Within harmonic transition-state theory on optB88-vdW//rev-vdW-DF2, the dissociation of adsorbed NH3 into adsorbed NH2 and H on CO-precovered Mo(321) (9.0 CO per nm²) (1.11 nm² cell) (remark: the same calculation in rev-vdW-DF2 missed its lab check on clean surfaces' barriers; the layer has a lower arrangement that the search missed; the search may have missed a lower arrangement of the layer; any barrier to entering the layer is left out) is found to have a log10 of the reaction probability per collision from the gas (300 °C, if the layer doesn't block it) of -2.4.